With r2SCAN+rVV10, we obtain for a surface F atom (bonded to Al; 0.5 Å below the surface's top heavy atom; one of 2 alike) of amorphous Al₂O₃ with 7.2 F atoms/nm² (remark: one small patch, and a learned potential made the glass; the surface is metastable, as it has a lower form) a F–Al bond length of 1.66 Å.